Computed values

LAK predicts that the (11-20) surface of ScTlSe2 (space group R-3m) (5.9 Å film) has an ionization energy of 4.6 eV.

DFT-r2SCAN predicts that the (010) surface of B2NAs (space group C2/m) (4.0 Å film) has a mean density of states in a window of roughly ±0.2 eV centred on E<sub>F</sub> of 0.210 states/eV per atom.

DFT (LDA) gives TaNbCN(11-20) (space group P3m1) (thickness t = 4.5 Å) a mean density of states in a window of roughly ±0.2 eV centred on E<sub>F</sub> of 0.641 states/eV per atom.

WC predicts that ScInN<sub>2</sub>(1 1 0) (space group P4/mmm) (thickness t = 9.1 Å) has a γ<sub>surf</sub> of 1.1 J m⁻².